Simulation summary

We ran DFT-PBEsol on a (10-10)-oriented anti-CdI2-type dititanium monoxide surface (t_film = 15.5 Å) (remark: doubtful: it includes the strain energy of another functional's geometry) and found that its surface energy is 2.82 J/m2.
We ran DFT-PBE on the (11-20) face of MgHgZnTe₃ (magnesium mercury zinc telluride) (P3m1) (t_film = 4.5 Å) and found that its surface energy is 0.24 J/m2.
When the (010) face of LiCoF₄ (lithium cobalt fluoride) (P2₁/c) (t_film = 7.2 Å) is calculated with r²SCAN+rVV10 (remark: not the ground state; doubtful: it includes the strain energy of another functional's geometry), the surface energy is 0.76 J/m2.
We ran PBEsol+D3(BJ) on the (110) surface of BeZnSe2 (I-42d) (3.9 Å film) (remark: doubtful: it includes the strain energy of another functional's geometry) and found that its surface energy is 0.76 J/m2.
When a (10-10)-oriented 2H-zinc monosulfide surface (t_film = 16.4 Å) is calculated with PBE+D3 (remark: doubtful: it includes the strain energy of another functional's geometry), the surface energy is 0.65 J/m2.
We ran DFT-PBEsol on the (010) face of IrCo₅ intermetallic (Cmmm) (t_film = 21.0 Å) and found that its surface energy is 3.03 J/m2.
We ran DFT-PBE on the (010) face of Ag₂O₃ (silver sesquioxide) (Fdd2) (t_film = 9.6 Å) (remark: doubtful: it includes the strain energy of another functional's geometry) and found that its surface energy is 0.96 J/m2.
We ran PET-OMat-S (machine-learned potential) on the (001) face of Sc₂AlN₃ (scandium aluminum nitride) (Cmcm) (t_film = 4.3 Å) and found that its surface energy is 0.98 J/m2.
We ran DFT-PBE on the (100) face of rammelsbergite (nickel diarsenide) (Pnnm) (t_film = 4.7 Å) and found that its surface energy is 1.30 J/m2.
We ran DFT (LDA) on a (100)-oriented ordered PbS₀.₈Se₀.₂ surface (I4/mmm) (t_film = 6.3 Å) and found that its surface energy is 0.70 J/m2.
We ran PET-OMAD-S+D3(BJ) (machine-learned potential) on a (11-20)-oriented KCaCO₃F surface (P-6m2) (t_film = 12.9 Å) and found that its surface energy is 0.68 J/m2.
When the (101) face of LaRu₂P₂ (lanthanum ruthenium phosphide) (I4/mmm) (t_film = 3.8 Å) is calculated with DFT-PBEsol, the surface energy is 1.81 J/m2.
When the (101) face of NaGaSe₂ (sodium gallium selenide) (I4/mcm) (t_film = 9.9 Å) is calculated with optB88-vdW (remark: doubtful: it includes the strain energy of another functional's geometry), the surface energy is 0.59 J/m2.
When the (100) surface of VCoSi (Pnma) (11.8 Å film) is calculated with DFT-PBEsol, the surface energy is 3.46 J/m2.
We ran PET-OMat-S (machine-learned potential) on the (11-20) face of CuMnSe₂ (copper manganese selenide) (R-3m) (t_film = 5.6 Å) and found that its surface energy is 0.54 J/m2.
We ran LDA (VWN) on the (11-20) face of RhCo intermetallic (P-6m2) (t_film = 7.9 Å) (remark: doubtful: it includes the strain energy of another functional's geometry) and found that its surface energy is 2.99 J/m2.